First-principles data

AuPAs (P2₁3) / SOGGA / V/N: 18 Å^3/atom
FeTi₂Si₂ (Immm), sheared by +1.5% between the [001] and [010] axes / DFT-r2SCAN / electronic DOS in a window of about ±0.2 eV centered on the Fermi energy: 0.685 states/eV per atom / energy difference ΔE with respect to the unstrained lattice: 1.306 meV per atom / shear stress τ: 2.030 GPa
Au₆InSn (Cmmm) / DFT-r2SCAN / reflectance R at λ = 589 nm: 74.06 % / real part of the complex refractive index at 589 nm: 1.686 / extinction coefficient at 589 nm: 4.333 / extinction coefficient at 193 nm: 1.765
MoAs (molybdenum monoarsenide) (Cmcm), same cell size and shape as NbAs / r²SCAN+SOC / electronic DOS in a window of about ±0.4 eV centered on the Fermi energy: 0.746 states/eV per atom
ilmenite-type LiNbO3 (R-3), +1.5% uniaxial strain along [1-100] / vdW-DF-cx (remark: doubtful) / effective mass of electrons: 2.19 m0
Nb₂TaSiGe₅ (C2) / DFT (LDA) / electronic DOS in a window of about ±0.2 eV centered on the Fermi energy: 0.387 states/eV per atom
RbZn₄P₃ (R3̄m) / DFT-r2SCAN / effective mass of electrons: 0.30 m0
NaGaTe₂ (I4/mcm), same cell size and shape as InGaTe₂ / DFT-PBEsol / elastic constant C44: 9.99 GPa / Poisson's ratio (Voigt–Reuss–Hill average): 0.347
NaRuS₃ (R3̄) / MACE-MPA-0 (machine-learned potential) / Hill shear modulus: 6.21 GPa / E_Hill: 17.26 GPa / elastic constant C11: 54.69 GPa / elastic constant C12: 30.92 GPa / elastic constant C13: 15.94 GPa / elastic constant C33: 26.61 GPa
Cu2CdSnSe4 (C2) / rev-vdW-DF2 / reflectance R at λ = 589 nm: 38.61 % / real part of the complex refractive index at 589 nm: 2.485 / extinction coefficient at 589 nm: 2.012 / real part of the complex refractive index at 193 nm: 1.163 / extinction coefficient at 193 nm: 1.806
Ti₅Nb₄Al (P4/mmm) / DFT-PBEsol (remark: without LO-TO splitting) / ω_max(Γ): 299 cm^-1
VGe₂ (vanadium digermanide) (P6₂22), (0001)-plane biaxial strain: -1% / optB86b-vdW (remark: doubtful: the average over energy may be far from the value at the Fermi level itself, and can even change the other way) / electronic DOS in a window of about ±0.2 eV centered on the Fermi energy: 0.638 states/eV per atom
Mo₅Cr (C2/m), -0.5% [010] uniaxial strain / MACE-MPA-0 (machine-learned potential) / V/N: 15 Å^3/atom
Cs₂MgMnAg₂S₄ (C222) / PBEsol+DMFT / maximum PM-phase persistent d-shell moment: 4.763 μ_B / maximum instantaneous local moment of a d shell: 4.788 μ_B
V₅RhCd₂ (P4̄m2) / DFT-r2SCAN / ΔH_f: 0.2 eV per atom
SrTa₂O₆ (strontium metatantalate) (P4/mmm) / DFT-HSE06 / B_0: 222 GPa